DFT results

An atomically thin sheet of SnS₂ (uniaxial Δa/a_0 = +0.8%, with a the shortest lattice vector) was studied in PBE, where its strain energy E_s equals 0.388 meV atom⁻¹ and its uniaxial stress as force per unit width (positive for tension) equals 0.499 N/m.
ordered Mo₀.₂₅W₀.₇₅Si₂ (C2/m) was studied in PBE, where its D_calc equals 8.837 g/cm³, its average nearest-neighbor distance equals 2.608 Å, its lattice parameter a equals 8.504 Å, its length of lattice vector b equals 3.227 Å, its c-axis length equals 12.48 Å and its angle between the a and c axes of the conventional cell equals 106.8 degrees.
VCuCl₂F (C2/m) was studied in r2SCAN, where its maximum atom-resolved spin moment equals 2.609 μ_B.
Within HSE06, 2H-CuInO2 (P63/mmc) is found to have a calculated E_g (direct) of 2.417 eV.